Calculated properties

With PBEsol, we obtain for hafnium titanate in P2_1/m, no. 11 a shortest Hf–neighbor distance in the first coordination shell of 2.025 angstrom and a maximum distance from Hf to its first-shell neighbors of 2.255 angstrom.